DFT results

Calculations on Cs2KInBr3Cl in Pm with revTPSS (remark: doubtful: it includes the strain energy of another functional's geometry) yield an alloy formation enthalpy from the P2/m parent compounds Cs2KInBr4 and Cs2KInCl4 of 1.010 meV per atom.